| Formula | Symmetry | Method | Enthalpy of formation [eV atom⁻¹] |
|---|---|---|---|
| Nb2N3 | Ia-3, No. 206 | DFT (r2SCAN) | -1.06 |
| TiS5 | Cmcm, No. 63 | r2SCAN+rVV10 | -0.67 |
| lanthanum tantalate (LaTaO4) | Pna21, No. 33 | HSEsol | -3.43 |
| Mg2SiS2O6F8 | C2/m, No. 12 | r2SCAN+rVV10 | -2.62 |
| BiAsS4 | P21, No. 4 | r2SCAN+rVV10 | -0.19 |
| VSiN3 | P-3m1, No. 164 | DFT (r2SCAN) | -0.92 |
| Mg7H12F2 | P21/c, No. 14 | DFT (r2SCAN) | -0.77 |
| NiPd2AlSi2 | Pnma, No. 62 | DFT (r2SCAN) | -0.56 |